DFT results

[hybrid DFT (HSE06)] NbPtGe in P-6m2, hexagonal, neutral Pt(Ge) defect, 36-atom supercell: density of electronic states g(E) within roughly 0.4 eV on either side of the Fermi level = 0.453 states/eV per atom
[hybrid DFT (HSE06)] γ2-Mn5Al8 in R3m, Co substituting for Mn (next to 6 Al and 6 Mn), 1 in 10: density of electronic states g(E) within roughly 0.4 eV on either side of the Fermi level = 0.339 states/eV per atom, spin polarization near the Fermi level = -15.52 %, cell spin magnetic moment = 33.89 μ_B, max. atomic spin moment ms = 4.043 μ_B
[DFT (PBEsol)] VNi2Si3 in R3m, rhombohedral: density of electronic states g(E) within roughly 0.4 eV on either side of the Fermi level = 0.523 states/eV per atom
[DFT (r2SCAN)] La2Pd4As3Te in C222, orthorhombic, Pb(As) defect (5-fold site), 1 in every 9 substituted: density of electronic states g(E) within roughly 0.4 eV on either side of the Fermi level = 0.431 states/eV per atom
[DFT (PBEsol)] Zr3RhCu2Al3 in P-62m, hexagonal, Ga(Al) defect, with 11.1% gallium: density of electronic states g(E) within roughly 0.4 eV on either side of the Fermi level = 0.777 states/eV per atom
[DFT (r2SCAN)] Hf6MnAs2 in P-62m, hexagonal, Si(As) defect, 1 in every 6 substituted: density of electronic states g(E) within roughly 0.4 eV on either side of the Fermi level = 0.628 states/eV per atom, spin polarization near the Fermi level = 4.32 %, cell spin magnetic moment = 8.658 μ_B, max. atomic spin moment ms = 2.595 μ_B
[N12] RhSn2 in I4/mcm, tetragonal, Ge(Sn) defect, 1 in every 16 substituted: density of electronic states g(E) within roughly 0.4 eV on either side of the Fermi level = 0.407 states/eV per atom
[HISS] TaZrS4 in P2/m, P substituting for S (next to 2 Ta and 1 Zr), 1 in 16 (remark: doubtful: the average over energy may be far from the value at the Fermi level itself, and can even change the other way): density of electronic states g(E) within roughly 0.4 eV on either side of the Fermi level = 0.267 states/eV per atom